Li₂PaF₆ (lithium protactinium fluoride) [P3̄1m] by r²SCAN shifted to the HSE06 gap -> lowest photon energy with direct absorption coefficient α_dir ≥ 1 μm⁻¹ 3.88 eV, theoretical onset–gap separation (E_onset − E_gap) 0.06 eV, lowest photon energy with direct absorption coefficient α_dir ≥ 10 μm⁻¹ 6.06 eV, absorption coefficient at 589 nm from direct transitions 0.00 per μm, maximum theoretical PV efficiency for a 0.5-micrometer-thick absorber (direct absorption only) 0.1 %
WMnAs₂ (tungsten manganese arsenide) [Pmn2₁] by r2SCAN -> D(EF) 0.27 per eV per atom
bismuth selenite [P2₁/c] by HSE06 -> theoretical smallest direct gap 4.87 eV, theoretical Eg^SOC 4.05 eV
Pt₅ZnGe (platinum zinc germanide) [P4/mmm] by r2SCAN -> absorption cross section per unit volume of a small sphere in water from 400 to 700 nm 12 μm²/μm³, absorption cross section per unit volume of a small sphere in water from 700 to 1350 nm 4.1 μm²/μm³
Rb2WSe4 [Pnma] by r²SCAN+rVV10 -> rubidium 4p occupation number per atom 6.0, barycentre of the filled part of the Rb 4p band referenced to the valence band edge Ev -10.44 eV, tungsten 5d occupation number per atom 4.7, selenium 4p occupation number per atom 4.6, barycentre of the filled part of the Se 4p band referenced to the valence band edge Ev -1.92 eV
BaLu2F8 [C2/m] by r2SCAN -> hole effective mass at 8° from [101̄] 3.2 m_e, hole effective mass along the b axis 7.0 m_e, mh at 21° to the (001) plane normal 14 m_e
Ca₁₆Mg₁₂Zn intermetallic [Cm] by r2SCAN -> Bader partial charge averaged over Ca sites 1.11 e, Bader partial charge averaged over Mg sites -1.28 e, Bader partial charge averaged over Zn sites -2.32 e
Cs₂RbCrOF₅ [Fmm2] by r²SCAN+U shifted to the HSE06 gap -> n∞ 1.59, high-frequency dielectric constant 2.52, index of refraction at 589 nm 1.61, long-wavelength refractive-index anisotropy 0.131, Δn at 589 nm 0.142, lowest photon energy with direct absorption coefficient α_dir ≥ 1 μm⁻¹ 2.66 eV
NH₄Cu(HSeO₃)₂Cl [Pnma] by r²SCAN+U -> nitrogen 2p occupation number per atom 4.2, barycentre of the filled part of the N 2p band referenced to the valence band edge Ev -7.33 eV, hydrogen 1s occupation number per atom 0.4, barycentre of the filled part of the H 1s band referenced to the valence band edge Ev -7.29 eV, copper 3d occupation number per atom 9.2, barycentre of the filled part of the Cu 3d band referenced to the valence band edge Ev -3.27 eV
La₂WN₃ (lanthanum tungsten nitride) [Immm] by r2SCAN -> absorption cross section per unit volume of a small sphere in water from 400 to 700 nm 18 μm²/μm³, absorption cross section per unit volume of a small sphere in water from 700 to 1350 nm 8.0 μm²/μm³
Na₃CoGa₃O₈ (sodium cobalt gallium oxide) [R3̄m] by r²SCAN + SOC -> orbital magnetic moment of cobalt with spins along c 0.013 μB, orbital moment of Co for a-axis magnetisation 0.052 μB
CaMg₅As₄ (calcium magnesium arsenide) [P3̄m1] by r2SCAN -> K0 57 GPa
NaPtAuO₄ (sodium platinum gold oxide) [Imma] by HSE06 -> theoretical smallest direct gap 0.90 eV, theoretical Eg^SOC 0.83 eV, theoretical spin-orbit-corrected direct band-gap energy 0.94 eV
ordered Mg₀.₅Zn₀.₅S [R3m] by r2SCAN -> ratio of bulk modulus to shear modulus 2.57, longitudinal wave speed cL 5.83 km s⁻¹, speed of sound (transverse waves) 2.95 km s⁻¹, average sound velocity 3.31 km s⁻¹, characteristic Debye temperature Θ 356 K, theoretical minimum κL 0.85 W/(m·K)
AgMg₂F₅ (silver magnesium fluoride) [Cmcm] by r²SCAN shifted to the HSE06 gap -> n∞ 1.47, high-frequency dielectric constant 2.17, index of refraction at 589 nm 1.48, long-wavelength refractive-index anisotropy 0.011, Δn at 589 nm 0.011, Abbe number Vd 76
Rb₃NpGe₂O₈ [C2/m] by r²SCAN+U -> E_above_hull 39 meV per atom, ρ 5.24 g cm⁻³